DFT results

triclinic Mg4Pt3AuAlGa (space group P1); DFT-r2SCAN; mean distance from Al to its 4 nearest neighbours 2.484 Å